HSEsol run on Ti2Ga in P6_3/mmc finished: a-axis lattice constant = 4.479 Å, unit cell dimension c = 5.426 Å; vs observed: a = 4.514 Å (B8_2 (Ni2In type))